First-principles data

Q: What does r2SCAN+rVV10 give for one Xe atom in H12Si108 model of a-Si:H with 10% H (at one cell's bottleneck, in a ring of 11 Si atoms, centred 2.19 Å from the nearest atom of the undisturbed glass, closest contact Xe to Si 2.90 Å, at the transition state) (remark: a learned potential made the glass; bonds of the glass change; a lower path may be missing)?
A: The q_Bader(Xe) is -0.05 e, the largest shift in position of a host atom is 1.23 angstrom and the E_strain (glass) is 3.24 eV.